DFT results

Mg₅Ga₂Se₈ [P2] / HSE06 / theoretical E_g: 2.57 eV
Li₂HgIn₂S₅ [Cm] / r2SCAN / B_0: 43 GPa
TaNbC [Pca2₁], dilute Cu dopant / r2SCAN / dilute heat of solution of Cu: 2.65 eV / solution energy of Cu at the solubility limit: 2.65 eV / Cu solute misfit volume ΔV: -3.2 Å^3 / change in heat of solution ΔH_sol on going from the elemental reference to saturation: 0.00 eV
CuMg₂GaSe₄(110) surface [I4̄2m] / r2SCAN / surface energy σ: 0.47 J m⁻²
Tb₃Cu₃AlSi₂ [Cmc2₁] / r2SCAN / theoretical density: 7.30 g/cm3 / energy above the convex hull of competing phases: 41 meV/atom / DOS(E_F): 0.30 per eV per atom
KInO₂ [R3̄m] / r2SCANh / heat of formation: -1.81 eV per atom
As₄S₃ (tetraarsenic trisulfide) [R3m] / HSE06 / theoretical E_g^dir: 3.07 eV / theoretical band gap with SOC: 2.62 eV
Mg₄Zn₇Al₁₀(101̄0) surface [P3̄] / r2SCAN / surface energy σ: 0.87 J m⁻²